formula, space group, case, functional, remark, result
GeSiO₄, Cmmm, +2% uniaxial strain along [010], DFT (PBEsol), -, energy difference ΔE with respect to the unstrained lattice 4.620 meV/atom; longitudinal stress in uniaxial tension (+) or compression (−) 8.873 GPa
Ni₄Pd₄CoFe₃, Pmm2, -0.8% biaxial strain in the (001) plane, EAM (force field), -, energy difference ΔE with respect to the unstrained lattice 0.701 meV/atom; average of the two in-plane principal stresses (tension taken as positive) -1.145 GPa
Ge₃Si, P4̄m2, +2% uniaxial strain along [001], DFT (PBEsol), -, energy difference ΔE with respect to the unstrained lattice 2.677 meV/atom; longitudinal stress in uniaxial tension (+) or compression (−) 2.029 GPa
TiHfS₄, I4̄m2, +1.5% biaxial strain in the (100) plane, DFT (r2SCAN), -, energy difference ΔE with respect to the unstrained lattice 3.412 meV/atom; average of the two in-plane principal stresses (tension taken as positive) 1.760 GPa
Ga₆PAs₅, Cm, -2.25% biaxial strain in the (001) plane, GFN1-xTB (tight binding), -, energy difference ΔE with respect to the unstrained lattice 9.284 meV/atom; average of the two in-plane principal stresses (tension taken as positive) -2.945 GPa
Cd₄MgSe₅, I4̄m2, +2% uniaxial strain along [110], vdW-DF-cx, -, energy difference ΔE with respect to the unstrained lattice 0.737 meV/atom; longitudinal stress in uniaxial tension (+) or compression (−) 0.472 GPa
A15 V3Pt, Pm-3n, -1.5% biaxial strain in the (110) plane, SevenNet-0 (machine-learned potential), -, energy difference ΔE with respect to the unstrained lattice -3.253 meV/atom; average of the two in-plane principal stresses (tension taken as positive) -1.281 GPa
Sb₂SeTe₂, -, "sheet, -1.5% biaxial strain in its plane", PET-OMat-S (machine-learned potential), -, energy difference ΔE with respect to the unstrained lattice 3.057 meV/atom; average in-plane stress (tensile positive) -1.038 N/m
Ni₂CoFe₃, C2/m, "+2% uniaxial strain along [001], other dimensions held", PET-OMat-S (machine-learned potential), -, energy difference ΔE with respect to the unstrained lattice 4.082 meV/atom; longitudinal stress in uniaxial tension (+) or compression (−) 5.509 GPa
MoWSi₄, P2, "-2.4% biaxial strain in the (001) plane, other dimensions held", PET-OMAD-S (machine-learned potential), -, energy difference ΔE with respect to the unstrained lattice 26.57 meV/atom; average of the two in-plane principal stresses (tension taken as positive) -14.22 GPa
Cd₃SeTe₂, Imm2, -0.75% biaxial strain in the (010) plane, bond-order (force field), -, energy difference ΔE with respect to the unstrained lattice 0.844 meV/atom; average of the two in-plane principal stresses (tension taken as positive) -0.533 GPa
BiCuOTe, P4/nmm, "+2% biaxial strain in the (100) plane, other dimensions held", DFT (PBEsol), -, energy difference ΔE with respect to the unstrained lattice 7.250 meV/atom; average of the two in-plane principal stresses (tension taken as positive) 3.047 GPa
MgHgF4, Cmmm, -1.6% biaxial strain in the (100) plane, CHGNet 0.3.0 (machine-learned potential), -, energy difference ΔE with respect to the unstrained lattice 4.056 meV/atom; average of the two in-plane principal stresses (tension taken as positive) -2.715 GPa
wurtzite InP, P63mc, +1.2% uniaxial strain along [0001], GFN1-xTB (tight binding), -, energy difference ΔE with respect to the unstrained lattice 1.157 meV/atom; longitudinal stress in uniaxial tension (+) or compression (−) 1.209 GPa
Au2PdIn3Sn6, Cm, "+1.5% biaxial strain in the (100) plane, other dimensions held", PET-OMAD-S (machine-learned potential), -, energy difference ΔE with respect to the unstrained lattice 4.185 meV/atom; average of the two in-plane principal stresses (tension taken as positive) 1.742 GPa
Cd6Se5Te, Cm, "+2.25% biaxial strain in the (010) plane, other dimensions held", MACE-MPA-0 (machine-learned potential), -, energy difference ΔE with respect to the unstrained lattice 8.220 meV/atom; average of the two in-plane principal stresses (tension taken as positive) 1.791 GPa
cubic WO₃, -, -1% biaxial strain in the (001) plane, AM05, -, energy difference ΔE with respect to the unstrained lattice 6.585 meV/atom; average of the two in-plane principal stresses (tension taken as positive) -7.370 GPa
I2O5, P21/c, +1.5% biaxial strain in the (010) plane, MACE-MPA-0 (machine-learned potential), -, energy difference ΔE with respect to the unstrained lattice 1.071 meV/atom; average of the two in-plane principal stresses (tension taken as positive) 0.653 GPa
HgCdSe₂, P3m1, -0.75% uniaxial strain along [1-100], PET-OMat-S (machine-learned potential), -, energy difference ΔE with respect to the unstrained lattice 0.216 meV/atom; longitudinal stress in uniaxial tension (+) or compression (−) -0.303 GPa
Ge₅SiN₈, R3̄m, +1% biaxial strain in the (0001) plane, PET-OMat-S+D3(BJ) (machine-learned potential), -, energy difference ΔE with respect to the unstrained lattice 3.611 meV/atom; average of the two in-plane principal stresses (tension taken as positive) 5.710 GPa
Zn₂MgO₃, I4̄m2, -1.2% biaxial strain in the (001) plane, vdW-DF-C09, -, energy difference ΔE with respect to the unstrained lattice 1.339 meV/atom; average of the two in-plane principal stresses (tension taken as positive) -1.253 GPa
WSe₃, P4̄2₁m, -1.6% biaxial strain in the (001) plane, GFN1-xTB (tight binding), doubtful: it relaxed to a cell whose proportions differ from the given one's by over 8%, energy difference ΔE with respect to the unstrained lattice 0.633 meV/atom; average of the two in-plane principal stresses (tension taken as positive) -0.169 GPa
CdHgSSe, P3m1, +0.75% uniaxial strain along [11-20], Stillinger-Weber (force field), -, energy difference ΔE with respect to the unstrained lattice 0.348 meV/atom; longitudinal stress in uniaxial tension (+) or compression (−) 0.563 GPa
BiNiO3, R3c, +4.5% biaxial strain in the (11-20) plane, SevenNet-l3i5 (machine-learned potential), -, energy difference ΔE with respect to the unstrained lattice 24.95 meV/atom; average of the two in-plane principal stresses (tension taken as positive) 6.876 GPa